formula & space group & system & method & remark & result \\
\hline
Fe$_6$Co$_4$PdNi & P2/m, monoclinic & - & BEEF-vdW & - & density of states within about 0.4 eV of the Fermi level 0.930 states/eV per atom; spin polarisation near the Fermi level -69.74 %; largest spin moment on one atom 2.767 μB \\
TaAl & I41/amd & (101) surface, 10.7 Å film & HSE03 & - & density of states within about 0.2 eV of the Fermi level 0.557 states/eV per atom \\
Cs2As3 & Fmmm & - & AM05 & - & energy of formation -0.43 eV/atom \\
ScZrTe & P4/nmm, tetragonal & - & LDA & - & density of states within about 0.4 eV of the Fermi level 0.747 states/eV per atom \\
Pt$_3$PdS$_8$ & R$\bar{3}$m, rhombohedral & - & rev-vdW-DF2 & - & volume 19.8 Å³/atom \\
SnSi4 & C2/c & Bi substituting for Si (site 2 of 4), 1 in 24 & r2SCAN+rVV10 & doubtful & substitution energy 1.15 eV \\
K$_2$NaCdF$_6$ & I4/m, tetragonal & neutral hydrogen interstitial, supercell of 30 atoms & r2SCAN & doubtful: the average over energy may be far from the value at the Fermi level itself, and can even change the other way & density of states within about 0.4 eV of the Fermi level 0.424 states/eV per atom \\
W2Mo3Se10 & - & Ta substituting for Mo (site 3 of 3) in a sheet, 11.1% Ta & PBEsol & - & work function 5.35 eV \\